DFT results

formula	space group	observed	theory	result
BaO4Se	P2_1/c, no. 14	-	r²SCAN	Ba phonon band center 97 1/cm; Se phonon band center 335 1/cm; O phonon band center 427 1/cm
GeS	P6_3mc, no. 186	-	r²SCAN+rVV10	Ge phonon band center 137 1/cm; S phonon band center 235 1/cm
grandidierite (Al3BMgO9Si)	-	-	r²SCAN	Mg phonon band center 351 1/cm; Al phonon band center 437 1/cm; Si phonon band center 605 1/cm; B phonon band center 944 1/cm; O phonon band center 546 1/cm
CdI2-type HfSe2	-	-	r²SCAN+rVV10	Hf phonon band center 108 1/cm; Se phonon band center 157 1/cm
Ir3S8	R-3, no. 148	-	r²SCAN	Ir phonon band center 153 1/cm; S phonon band center 319 1/cm
CsCrP2S7	C2	-	r²SCAN	Cs phonon band center 45 1/cm; Cr phonon band center 226 1/cm; P phonon band center 402 1/cm; S phonon band center 246 1/cm
B6Co20V3	Fm-3m, no. 225	-	r²SCAN	V phonon band center 198 1/cm; Co phonon band center 231 1/cm; B phonon band center 523 1/cm
FeSi-type OsSi	-	-	r²SCAN	Os phonon band center 161 1/cm; Si phonon band center 358 1/cm
As4Ca3Si2	C2/c, no. 15	-	r²SCAN	Ca phonon band center 161 1/cm; Si phonon band center 330 1/cm; As phonon band center 151 1/cm
Cl7SeTi3	P3, no. 143	-	r²SCAN+U+rVV10	Ti phonon band center 216 1/cm; Se phonon band center 155 1/cm; Cl phonon band center 189 1/cm
PrZn2Al2	I4/mmm	-	r²SCAN	Pr phonon band center 109 1/cm; Zn phonon band center 151 1/cm; Al phonon band center 240 1/cm
Ag2Se	Pnma, no. 62	Ag2Se (P212121): Debye temperature = 141 K (298 K)	r²SCAN	mean vibrational frequency 90 1/cm; Debye temperature from the mean lattice vibrational frequency 172 K; maximum phonon gap 0 1/cm; zero-point energy correction 16.7 meV/atom; constant-volume specific heat capacity at 298 K 0.249 J g⁻¹ K⁻¹
HgNd2O4	C2/m, no. 12	-	r²SCAN	Nd phonon band center 145 1/cm; Hg phonon band center 98 1/cm; O phonon band center 385 1/cm
ordered CdSnSb0.5As1.5	C2, no. 5	-	r²SCAN+rVV10	mean vibrational frequency 134 1/cm; Debye temperature from the mean lattice vibrational frequency 258 K; maximum phonon gap 0 1/cm; zero-point energy correction 25.0 meV/atom; constant-volume specific heat capacity at 298 K 0.236 J g⁻¹ K⁻¹
MgNiO2	P4/mmm	-	r²SCAN+U	Mg phonon band center 347 1/cm; Ni phonon band center 234 1/cm; O phonon band center 439 1/cm
La4O4S2Se	Amm2, no. 38	-	r²SCAN	La phonon band center 137 1/cm; O phonon band center 360 1/cm; Se phonon band center 117 1/cm; S phonon band center 214 1/cm